Crystal	Space group	Case	Theory	Remark	Result	experiment
La16VSi11	P-4, #81	(102) surface	r2SCAN	perhaps lowered by a distortion	surface formation energy 0.92 J/m^2	-
Pt31IrS32	Immm, #71	-	r2SCAN	-	K0 144 GPa	-
Mg2HfTa3N6	P63/mcm	-	r2SCAN	-	ρ_calc 11.28 g/cc; ΔE vs. competing phases -19 meV atom⁻¹; E_coh per atom 6.72 eV atom⁻¹; D(EF) 0.19 per eV per atom	-
Rb24SrCd7I40	I-4m2, #119	-	HSEsol	-	ΔHf -1.35 eV atom⁻¹	-
Pb7CuZr8O24	P1	-	B3LYP	-	calculated electronic band gap 3.58 eV	-
Cu4Ge	I4/m, #87	-	r2SCAN	-	elongation of the Wulff shape 1.05; particle flatness (Wulff model) 1; largest {hkl} Wulff area fraction 57 %; area-weighted mean surface energy from the Wulff construction 1.224 J/m^2; E_f of a 5 nm nanoparticle 0.140 eV atom⁻¹; sphericity of the Wulff shape 0.93	-
CsK4Bi4	C2/m, #12	(201) surface	r2SCAN+rVV10	-	surface formation energy 0.28 J/m^2	-
MgZr6N	P-1	-	r2SCAN	-	atomic volume 20.9 A^3/atom	-
Li4Cr3Ti3V2O16	P1, #1	-	HSE06	-	calculated smallest direct gap 1.66 eV	-
Ta3Nb2Ru	Imma, #74	-	r2SCAN	-	magnetic moment 0.00 μB/atom	-
HfZrRu2	Fm-3m, #225	-	r2SCAN	-	atomic volume 17.1 A^3/atom	-
Zr3Ni3Sb4	I-43d, #220	(211) surface, without spin polarization	r2SCAN+rVV10	may be polar	surface formation energy 1.59 J/m^2	-
CdZnSi2P4	I-4, #82	vanadium dopant on a Si site	r2SCAN, against HSE06's band edges	-	position of the defect's donor level below E_CBM 1.66 eV; EA − EV 1.02 eV; deepest defect energy level (above the VBM or below the CBM, whichever is closer) 1.02 eV; defect PL peak position 0.97 eV; classical energy barrier to non-radiative capture at the defect 1.61 eV	-
Sc2CoIn	P4/mmm, #123	neutral missing Sc atom (v_Sc)	r2SCAN	-	vacancy-induced change in total magnetic moment 0.19 μ_B	-
NdSbSe	Pnma, #62	-	r2SCAN	-	ΔHf -1.63 eV atom⁻¹	-
Cu3Ag4	I4/mmm, #139	(001) surface	the study of adsorption in HSE06 (starting from r2SCAN's structures)	-	ΔE_ads(OH) at the HSE06 level 0.59 eV; oxygen adsorption energy calculated with the HSE06 hybrid functional 2.24 eV; HSE06 adsorption energy difference E_ads(O) − E_ads(OH) 1.65 eV	-
LiCdInSe3	Cm, #8	-	r2SCAN+rVV10	-	ρ_calc 4.90 g/cc; ΔE vs. competing phases 9 meV atom⁻¹; E_coh per atom 3.20 eV atom⁻¹	-
Gd8Lu7GaO24	P-1, #2	-	r2SCAN	-	atomic volume 13.4 A^3/atom	-
K2Cu2SnTe4	Fmm2, #42	(100) surface	r2SCAN+rVV10	may be polar	surface formation energy 0.61 J/m^2	-
Sc2SeS2	Fddd, #70	neutral missing S atom (v_S)	r2SCAN	-	vacancy-induced change in total magnetic moment 0.00 μ_B	-
Mg3CdS4	P-43m, #215	-	DD-RSH-CAM with spin-orbit coupling	-	calculated electronic band gap 4.72 eV	-
BaRh3Sb2	C2/m, #12	-	r2SCAN	-	atomic volume 21.2 A^3/atom	-
Ni5B2	C2/c, #15	species: O2	r2SCAN	-	energy release (−ΔE) on reactive uptake of O2 7.60 eV per molecule; O2 mass uptake (step 1) 2.5 %	-
Hg2Ir2O7	Fd-3m, #227	-	r2SCAN+rVV10	-	G 86 GPa; elastic modulus 225 GPa	-
Fe7Ga(PO4)8	P1, #1	(100) surface	r2SCAN+U	-	surface formation energy 0.60 J/m^2	-
ScNiP	Pnma	interstitial F	PBEsol	-	interstitial fluorine binding energy 1.00 eV; ΔV on adding one F atom 12.7 Å^3; change in total cell magnetisation on addition of one fluorine atom 0.00 μ_B	-
W4Mo	I4/m, #87	-	r2SCAN	-	elongation of the Wulff shape 1; particle flatness (Wulff model) 1; largest {hkl} Wulff area fraction 42.5 %; area-weighted mean surface energy from the Wulff construction 3.55 J/m^2; E_f of a 5 nm nanoparticle 0.442 eV atom⁻¹; sphericity of the Wulff shape 0.95	-
1T-nickel ditelluride	P-3m1, #164	-	rev-vdW-DF2	-	ρ_calc 7.66 g/cc; ΔE vs. competing phases -20 meV atom⁻¹; D(EF) 0.57 per eV per atom	density = 7.58 g/cm³ (melonite, 298 K, X-ray cell volume)
ZrB	R-3m	(0001) surface	BEEF-vdW, on RPBE's structures	-	ΔE_ads of H* (DFT, BEEF-vdW) -1.11 eV; E_ads of OH (BEEF-vdW) -2.71 eV; ΔE_H* − ΔE_OH* (BEEF-vdW) 1.60 eV	-
Cu7Zn4Ge	P-1	-	r2SCAN+rVV10	-	K0 142 GPa	-
Ti8CN4	P-4m2, #115	-	r2SCAN	-	ρ_calc 4.93 g/cc; ΔE vs. competing phases 55 meV atom⁻¹; E_coh per atom 6.38 eV atom⁻¹; D(EF) 0.56 per eV per atom	-
Ga7AlN8	P3m1, #156	neutral missing Al atom (v_Al), Al-rich conditions	r2SCAN+rVV10	-	defect formation enthalpy ΔHf 9.55 eV	-